DFT results

monoclinic Ca5B3O9F (Cm) was studied in r²SCAN+rVV10, where its formation energy from the elements equals -3.3 eV per atom. trigonal ZnMg2O3 (P-3m1) was studied in r²SCAN+rVV10, where its formation energy from the elements equals -2.5 eV per atom. Within DFT-r2SCAN, arsenopyrite-type rhodium diphosphide (P21/c) is found to have a formation energy from the elements of -0.7 eV per atom. Within r²SCAN+rVV10, rhombohedral Tl3AsS3 (R3m) is found to have a formation energy from the elements of -0.4 eV per atom. Tl2Pt2O7 (Fd-3m) was studied in DFT-r2SCAN, where its formation energy from the elements equals -0.9 eV per atom. tetragonal Sn2TiO6 (P42/mnm) was studied in r²SCAN+U+rVV10, where its formation energy from the elements equals -2.4 eV per atom. cubic Al2Pd (Fm-3m) was studied in DFT-r2SCAN, where its formation energy from the elements equals -0.6 eV per atom. orthorhombic Ag3PSe4 (Pmn21) was studied in DFT-r2SCAN, where its formation energy from the elements equals -0.2 eV per atom. ZnN2H4Te (P21) was studied in r²SCAN+D4, where its formation energy from the elements equals -0.2 eV per atom. Gd3YO6 (R-3) was studied in DFT-r2SCAN, where its formation energy from the elements equals -3.7 eV per atom. Within r²SCAN+U, SrCr2O6 (C2/m) is found to have a formation energy from the elements of -2.1 eV per atom. Within DFT-r2SCAN, monoclinic SnRh2As (P21/c) is found to have a formation energy from the elements of -0.6 eV per atom. Within r²SCAN+rVV10, tetragonal Cd8Te7S (P-42m) is found to have a formation energy from the elements of -0.5 eV per atom. Within DFT-r2SCAN, orthorhombic Ga5Au3Sc2 (Ibam) is found to have a formation energy from the elements of -0.5 eV per atom. tetragonal Co8Ge (I4/mmm) was studied in DFT-r2SCAN, where its formation energy from the elements equals 0.0 eV per atom. Within DFT-r2SCAN, MAX-phase GaTi2N is found to have a formation energy from the elements of -1.3 eV per atom. Cu2CdSiS4 (Pmn21) was studied in DFT-r2SCAN, where its formation energy from the elements equals -0.6 eV per atom. orthorhombic ZrY2O5 (Cmc21) was studied in DFT-r2SCAN, where its formation energy from the elements equals -3.8 eV per atom. tetragonal MnHgMg6O8 (P4/mmm) was studied in r²SCAN+U, where its formation energy from the elements equals -2.4 eV per atom. Within DFT-r2SCAN, CaAuAs (P63/mmc) is found to have a formation energy from the elements of -1.0 eV per atom. orthorhombic HfY2O5 (Cmcm) was studied in r²SCAN+rVV10, where its formation energy from the elements equals -3.9 eV per atom. rock salt calcium polonide was studied in HSEsol, where its formation energy from the elements equals -1.6 eV per atom. Within r²SCAN+rVV10, rhombohedral SrZrB2O6 (R-3) is found to have a formation energy from the elements of -3.2 eV per atom. Within DFT-r2SCAN, rhombohedral Nb2Ta2C3 (R-3m) is found to have a formation energy from the elements of -0.7 eV per atom.